First-principles data

## OH adsorbed on hydroxylated bixbyite In2O3(111), with 3.4 bridging OH per nm², adsorbed without dissociation, 0.56/nm²
r²SCAN+rVV10 results
remark: a bond of the surface opens
min. d(O–In), adsorbate O to surface In: 2.21 Å
shortest O-H···O hydrogen bond length, from the adsorbate's H to the acceptor: 2.07 Å
largest change in O-H bond length on adsorption: -0.007 Å